Calculated properties

CaLaAg4Si4 [P4/mmm] | r²SCAN | quadrupole coupling size (La) 30.4 MHz | highest NQR line (La) 6.51 MHz | field gradient Vzz (Ag) -2.95 ×10²¹ V/m² | field gradient's asymmetry (Ag) 0.56
WMoCr₂ [Fm3̄m] | r²SCAN | colour CIELAB (L*) 82 | colour CIELAB (a*) -2 | colour CIELAB (b*) 1 | colour CIELAB (C*) 3
RaRu₂O₆ [P3̄1m] | r²SCAN | formation energy -1.64 eV per atom
EuNi₅In [R3̄m] | r²SCAN | electrons per atom (filled shells, In 5s) 1.2 | band centre from the Fermi level (filled shells, In 5s) -6.33 eV | electrons per atom (filled shells, In 5p) 2.2 | band centre from the Fermi level (filled shells, In 5p) -3.21 eV
SrFeSbO₅ [C2/c] | r2SCAN+U | hole mass (at 9° from the normal to the ab plane) 1.8 m_e | hole mass (at 9° from a) 5.5 m_e | hole mass (along b) 9.3 m_e
platinum(II) sulfide (PtS) [P4₂/m] | r2SCAN with spin–orbit coupling | valence spin splitting 0.00 meV | valence spin splitting coefficient α 0.00 eV Å | conduction spin splitting 0.00 meV | conduction spin splitting coefficient α 0.00 eV Å
germanium dioxide (GeO₂) [C2/c] | r²SCAN | electron density of states mass 0.37 m_e | effective density of conduction states at 300 K 5.7e+18 per cm³ | distance to the next conduction band 2.35 eV | hole mass 6.3 m_e | hole density of states mass 8.3 m_e | effective density of valence states at 300 K 6e+20 per cm³
Ba₂Ag₃In₆ [P6̄2m] | r²SCAN | nearest neighbours (Ag–In) 2.77 Å | nearest neighbours (Ba–Ag) 3.61 Å
RaAg₂GeSe₄ [I222] | r2SCAN+rVV10 | electron effective mass 0.42 electron masses
Ag3I2F [Cmcm] | r2SCAN+rVV10 | hole mass (along a) 0.86 m_e | hole mass (along b) 1.9 m_e | hole mass (along c) 3.4 m_e
LaRh₂SnP [P4/nmm] | r²SCAN | absorption of a small sphere in water (400 to 700 nm) 16 μm²/μm³ | absorption of a small sphere in water (700 to 1350 nm) 6.4 μm²/μm³
Sr₂Zn₂Sb₂O [P6₃/mmc] | r²SCAN | electrons per atom (filled shells, O 2p) 5.4 | band centre from the valence band top (filled shells, O 2p) -3.62 eV